Computed values

Q: What does r²SCAN give for Y2AuAg (Amm2)?
A: The average DOS within approximately ±0.2 eV of the Fermi level is 0.768 states/eV per atom and the average Fermi velocity is 3.646 10⁵ m/s.

Q: What does LDA give for GaBPSb (I2₁2₁2₁)?
A: The wavenumber of the lowest-lying optical phonon at the Brillouin zone centre (negative if imaginary) is 93.10 cm-1.

Q: What does r²SCAN+D3(BJ)-ATM give for Sn3GeO8 (P-4m2) (+1% biaxial strain in the (110) plane)?
A: The wavenumber of the lowest-lying optical phonon at the Brillouin zone centre (negative if imaginary) is 55.45 cm-1, the ε∞ (isotropic average) is 3.817 and the directionally averaged long-wavelength refractive index is 1.954.

Q: What does HSEsol give for ordered Mg₀.₅Hg₀.₅Te (P3m1) (at 2 gigapascals)?
A: The calculated minimum direct band gap is 1.046 eV.

Task: estimate the r²SCAN+rVV10 result for Al₅PtTaTi (Pmm2).
Answer: calculated energy band gap 0.00 eV

Q: What does MN15-L give for Ir₂RuVO₈ (Immm)?
A: The spin polarisation near the Fermi level is 24.28 % and the highest spin magnetic moment among all atomic sites is 1.229 μB.

Q: What does AM05 give for La2Al2SeS3 (Pm)?
A: The calculated energy band gap is 0.85 eV.

Task: estimate the LDA result for CsGaAsH (P3m1).
Answer: harmonic mean of the directional hole effective masses 0.695 m_e